CaSnF₆ (R3̄, No. 148), antimony-on-tin substitution (Sb_Sn), 1 out of 4
functional: revPBE
remark: doubtful: it includes the strain energy of another functional's geometry
substitution energy: 1.9 eV